r2SCAN+U gives Mn2AsO6 (#136) an ε_1 at 633 nm of 2.9 and an Im(ε) at 633 nm of 2.1.
r2SCAN gives PtPd2Y3 (#11) an ε_1 at 633 nm of -1.5 and an Im(ε) at 633 nm of 15.
r2SCAN predicts that WTa10 (#12) has an ε_1 at 633 nm of -2.3 and an Im(ε) at 633 nm of 8.6.
r2SCAN gives Y3Ni2Ag (P4/mmm) an ε_1 at 633 nm of -2.3 and an Im(ε) at 633 nm of 8.5.
r2SCAN+rVV10 gives NpSb (Fm-3m) an ε_1 at 633 nm of 8.1 and an Im(ε) at 633 nm of 11.
r2SCAN gives Rh2TbSi2 (#139) an ε_1 at 633 nm of -2.5 and an Im(ε) at 633 nm of 17.
r2SCAN gives In2Ca6N (#225) an ε_1 at 633 nm of 3.6 and an Im(ε) at 633 nm of 16.
r2SCAN gives Sn4InAg3Ba2 (#115) an ε_1 at 633 nm of 2.6 and an Im(ε) at 633 nm of 17.
r2SCAN+rVV10 predicts that ScYSb2 (#123) has an ε_1 at 633 nm of 7.6 and an Im(ε) at 633 nm of 14.
r2SCAN gives Ni2La3Ge7 (#65) an ε_1 at 633 nm of -4.5 and an Im(ε) at 633 nm of 21.
r2SCAN gives Al2Zn2Au3 (#12) an ε_1 at 633 nm of -10 and an Im(ε) at 633 nm of 18.
r2SCAN predicts that AuPt (#166) has an ε_1 at 633 nm of -11 and an Im(ε) at 633 nm of 21.
r2SCAN gives SmCuCd (P-62m) an ε_1 at 633 nm of 0.47 and an Im(ε) at 633 nm of 18.
r2SCAN gives Rh4Hf3 (#148) an ε_1 at 633 nm of 2.1 and an Im(ε) at 633 nm of 20.
r2SCAN+U predicts that MnF3 (#221) has an ε_1 at 633 nm of -3.2 and an Im(ε) at 633 nm of 2.2.
r2SCAN gives IrNi2Te4 (#12) an ε_1 at 633 nm of -4.0 and an Im(ε) at 633 nm of 16.
r2SCAN predicts that Ba3Ir2O7 (I4/mmm) has an ε_1 at 633 nm of 4.6 and an Im(ε) at 633 nm of 0.60.
r2SCAN gives AgPt2B2 (#139) an ε_1 at 633 nm of 10 and an Im(ε) at 633 nm of 16.
r2SCAN predicts that NiSc2Si (#38) has an ε_1 at 633 nm of -3.2 and an Im(ε) at 633 nm of 19.
r2SCAN predicts that Ti2Ni2Sn (Cmmm) has an ε_1 at 633 nm of 6.1 and an Im(ε) at 633 nm of 25.
r2SCAN gives ThPt3Si (I4mm) an ε_1 at 633 nm of 1.3 and an Im(ε) at 633 nm of 11.
r2SCAN gives Ag8AuZn2 (C2/m) an ε_1 at 633 nm of -19 and an Im(ε) at 633 nm of 2.8.
r2SCAN predicts that VS (#187) has an ε_1 at 633 nm of 6.7 and an Im(ε) at 633 nm of 21.
r2SCAN+rVV10 gives Y8Ge3AsTe4 (R-3m) an ε_1 at 633 nm of 7.7 and an Im(ε) at 633 nm of 11.
r2SCAN predicts that AuSmGe (#186) has an ε_1 at 633 nm of -7.1 and an Im(ε) at 633 nm of 34.
r2SCAN predicts that ScPdAuZn (F-43m) has an ε_1 at 633 nm of -8.1 and an Im(ε) at 633 nm of 3.4.
r2SCAN gives Y4ZrRh5 (P4/mmm) an ε_1 at 633 nm of -3.8 and an Im(ε) at 633 nm of 10.
r2SCAN gives LaScAu4Zn2 (R-3m) an ε_1 at 633 nm of -7.5 and an Im(ε) at 633 nm of 11.
r2SCAN gives Fe4VTa (#216) an ε_1 at 633 nm of -4.1 and an Im(ε) at 633 nm of 30.
r2SCAN+rVV10 predicts that La6CaSe8 (#225) has an ε_1 at 633 nm of 2.5 and an Im(ε) at 633 nm of 1.7.
r2SCAN predicts that MgPtCuZn (I-4m2) has an ε_1 at 633 nm of -14 and an Im(ε) at 633 nm of 9.2.
r2SCAN gives PdZrSi3 (#10) an ε_1 at 633 nm of 4.3 and an Im(ε) at 633 nm of 24.